Calculated properties

Formula; Space group; Case; Theory; Calculated minimum direct band gap [eV]
ordered Ge₀.₂₅Si₀.₇₅O₂; C2, no. 5; under biaxial strain of +2% in the (100) plane, other dimensions fixed; r2SCAN; 5.674